DFT results

We ran PBEsol on r²SCAN+rVV10 geometries on a free-standing (011) film of 8 cation layers cut from polar orthorhombic (Pca21) Hf0.5Zr0.5O2 (polar axis c, Hf and Zr in alternate planes, at +3% biaxial strain, bare, faces named by its polarization as cut) (remark: not checked against measurements; the film left that phase as it relaxed, and what it became depends on the search) and found that its surface excess energy per unit area, averaged over both sides and referenced to the equally strained crystal is 1.282 J/m², its E − E_bulk(monoclinic P21/c, unstrained) is 519.8 meV per cation and its vacuum level on the side the polarization points toward minus that on the opposite side is 0.00 eV.

We ran HSE06 on r²SCAN+rVV10 geometries on a freestanding ZrO2 membrane with (001) faces and 2 cation layers, derived from the polar oIII polymorph (Pca2_1) (polar axis: c, substitution: O → 2 F, substitutions per face per cell: 2, cell area: 27 Å², face labels: by as-cut polarization) (remark: not checked against measurements; the film left that phase as it relaxed, and what it became depends on the search) and found that its surface excess energy per unit area, averaged over the top and bottom surfaces and referenced to the crystal and free HF and H2O at 0 K is -1.458 J/m², its relative energy ΔE with the bulk m-phase (P21/c) and isolated HF and H2O at 0 K as reference states is -1152.3 meV per cation and its vacuum level on the side the polarization points toward minus that on the opposite side is 0.00 eV.

We ran LDA on r²SCAN+rVV10 geometries on polar o-HfO2 (011) (bulk Pmn2_1, free-standing slab, 5 cation layers) (per 43 Å² surface cell, 1 O replaced with F on the negative polar face and as many F⁻ added to the positive one, axes of the 3.4 × 5.1 × 3.8 Å cell) (remark: not checked against measurements; includes the effect of the field from its faces' net charge; it may have no barrier to the lower form; only metastable) and found that its surface excess energy per unit area, averaged over the top and bottom surfaces and referenced to the crystal and free HF and H2O at 0 K is 0.979 J/m² and its relative energy ΔE with the bulk m-phase (P21/c) and isolated HF and H2O at 0 K as reference states is 366.3 meV per cation.